First-principles data

GGA-PBEsol predicts that intermetallic CoCuAl2 in Fm-3m has a computed energy band gap of 0.00 eV. r²SCAN gives Fr2KIBr2 in C2/m a low-frequency dielectric constant of 5.6.